## vacuum-separated ZrO2 (011) slab containing 8 cation planes and constructed from the non-centrosymmetric orthorhombic structure (space group Pca2_1), polar axis c, with 1 × (O replaced by 2 Cl) on each face per 38 Å² cell, faces named by its polarization as cut
r²SCAN+rVV10 results
remark: not checked against measurements; the film left that phase as it relaxed, and what it became depends on the search; rough, as the bare film leaves this phase
energy change from the bare film (per O replaced by 2 Cl, taking up HCl and giving off H2O, negative if favorable): -1.923 eV

## vacuum-separated HfO2 (001) slab containing 6 cation planes and constructed from the non-centrosymmetric orthorhombic structure (space group Pca2_1), polar axis c, with 2 HCl taken up on each face per 26 Å² cell, faces named by its polarization as cut
r²SCAN on r²SCAN+rVV10 geometries results
remark: not checked against measurements; the film left that phase as it relaxed, and what it became depends on the search; rough, as the bare film leaves this phase
energy change from the bare film (per HCl taken up, negative if favorable): -1.342 eV

## vacuum-separated Hf0.5Zr0.5O2 (001) slab containing 6 cation planes and constructed from the tetragonal structure (space group P42/nmc), indexed on a 3.6 × 3.6 × 5.2 Å cell, Hf and Zr in alternate planes, with 4 H2O taken up on each face per 26 Å² cell
r²SCAN+rVV10 results
remark: this method missed its lab check; the film left that phase as it relaxed, and what it became depends on the search
energy change from the bare film (per H2O taken up, negative if favorable): -1.179 eV